According to PBEsol, with faces that a learned potential relaxed and DFT didn't, Sr2Ir2I (P-6m2) (face: (0 0 1)) has a 5 nm particle formation energy from slabs optimized with a machine learning potential rather than DFT of -0.560 eV/atom.
At the r²SCAN, with faces that a learned potential relaxed and DFT didn't level, orthorhombic NdNiSi2 (Cmcm) (face: (0 1 0)) shows a 5 nm particle formation energy from slabs optimized with a machine learning potential rather than DFT of -0.625 eV/atom.
At the r²SCAN+rVV10, with faces that a learned potential relaxed and DFT didn't level, trigonal Ti2Cd3 (P-3m1) (face: (0 0 1)) shows a 5 nm particle formation energy from slabs optimized with a machine learning potential rather than DFT of 0.194 eV/atom.
At the r²SCAN, with faces that a learned potential relaxed and DFT didn't level, hexagonal Ti3GaC2 (P63/mmc) shows a 5 nm particle formation energy from slabs optimized with a machine learning potential rather than DFT of -0.644 eV/atom.
According to r²SCAN, with faces that a learned potential relaxed and DFT didn't, trigonal CsZr2As3 (P-3m1) (face: (0 0 1)) has a 5 nm particle formation energy from slabs optimized with a machine learning potential rather than DFT of -0.916 eV/atom.
According to BEEF-vdW, with faces that a learned potential relaxed and DFT didn't, tetragonal Eu2TeF2 (I4/mmm) has a 5 nm particle formation energy from slabs optimized with a machine learning potential rather than DFT of -2.901 eV/atom.
According to r²SCAN, with faces that a learned potential relaxed and DFT didn't, BaLaF5 (R-3m) has a 5 nm particle formation energy from slabs optimized with a machine learning potential rather than DFT of -4.266 eV/atom.
According to r²SCAN, with faces that a learned potential relaxed and DFT didn't, rhombohedral Hg2Zr5N4 (R-3m) has a 5 nm particle formation energy from slabs optimized with a machine learning potential rather than DFT of -1.248 eV/atom.
At the r²SCAN, with faces that a learned potential relaxed and DFT didn't level, NaCuO2 (C2/m) shows a 5 nm particle formation energy from slabs optimized with a machine learning potential rather than DFT of -1.081 eV/atom.
According to r²SCAN, with faces that a learned potential relaxed and DFT didn't, hexagonal CaGaC3 (P6/mmm) has a 5 nm particle formation energy from slabs optimized with a machine learning potential rather than DFT of -0.128 eV/atom.
At the BEEF-vdW, with faces that a learned potential relaxed and DFT didn't level, trigonal TlHf2AsTe2 (P-3m1) (face: (0 0 1)) shows a 5 nm particle formation energy from slabs optimized with a machine learning potential rather than DFT of -0.570 eV/atom.
At the r²SCAN, with faces that a learned potential relaxed and DFT didn't level, HoOF (R-3m) shows a 5 nm particle formation energy from slabs optimized with a machine learning potential rather than DFT of -4.166 eV/atom.